DFT results

At the LDA level, an atomically thin sheet of PtSn4S10 (C2/m) (2 layers) shows an ionization potential of 6.51 eV.